| Formula | Space group | Case | Functional | Remark | Surface energy [J/m^2] | measured |
|---|---|---|---|---|---|---|
| tetragonal AgAl2Co | P4/mmm, #123 | (110)-oriented surface, 8.0 Å thick layer | PET-OMat-S (machine-learned potential) | - | 1.3 | - |
| IrNiGaBi | Pmn21 | (100) surface, 7.8 Å film | PET-OMat-S (machine-learned potential) | - | 0.8 | - |
| L10 NiPt | - | (110)-oriented surface, 11.5 Å thick layer | DFT-PBE | - | 2.0 | - |
| orthorhombic C2Li4N3P | Amm2, #38 | (110)-oriented surface, 8.0 Å thick layer | DFT-PBE | doubtful: it includes the strain energy of another functional's geometry | 0.1 | - |
| stishovite (silica) | - | (100)-oriented surface, 12.7 Å thick layer | BKS (force field) | - | 3.0 | SiO2 (phase not stated): mean surface energy 0.287 J/m² |
| hexagonal La3Y | P6_3/mmc, #194 | (0001)-oriented surface, 12.0 Å thick layer | DFT-PBE | - | 0.8 | - |
| rhombohedral ordered Ga0.5Al0.5P0.5Sb0.5 | R3m, #160 | (11-20)-oriented surface, 8.2 Å thick layer | PET-MAD-S 1.6 (machine-learned potential) | - | 0.7 | - |
| tetragonal InN2Y | P4/nmm, #129 | (100)-oriented surface, 8.6 Å thick layer | SevenNet-0 (machine-learned potential) | - | 1.5 | - |
| rhombohedral B2NP | R3m, #160 | (11-20)-oriented surface, 7.2 Å thick layer | PET-OMAD-S (machine-learned potential) | - | 0.8 | - |
| Ga3Al2As3Sb2 | R3m | (11-20) surface, 8.3 Å film | DFT-PBEsol | - | 0.6 | - |
| orthorhombic C3HfNbTa | Imm2, #44 | (010)-oriented surface, 6.7 Å thick layer | PET-OMAD-S (machine-learned potential) | - | 1.8 | - |
| orthorhombic ordered PdGe0.5Si0.5 | Pmn2_1, #31 | (100)-oriented surface, 8.7 Å thick layer | DFT (r2SCAN) | doubtful: it includes the strain energy of another functional's geometry | 1.3 | - |
| Sc2Ni2Sn | P4/mbm | (100) surface, 3.6 Å film | DFT (r2SCAN) | doubtful: it includes the strain energy of another functional's geometry | 1.6 | - |
| monoclinic Al5InN6 | C2/m, #12 | (010)-oriented surface, 4.4 Å thick layer | DFT (LDA) | doubtful: it includes the strain energy of another functional's geometry | 3.8 | - |
| Al2Cu | Immm | (110) surface, 11.3 Å film | DFT-PBE | - | 0.7 | - |
| tetragonal AlGa2P3 | I-4m2, #119 | (100)-oriented surface, 5.8 Å thick layer | PET-OMAD-S (machine-learned potential) | - | 1.0 | - |